Calculated properties

rMGGAC predicts that zinc-blende HgSe (F-43m) has a calculated largest energy gap near the Fermi level of 0.222 eV and a calculated occupied-unoccupied gap of 0.222 eV. When HgSe (F-43m) is measured, the band gap is 0.0 eV (zero-gap material).
HISS gives the (100) surface of CaMgSb (I4/mmm) (4.4 Å film) a calculated band gap of 0.62 eV.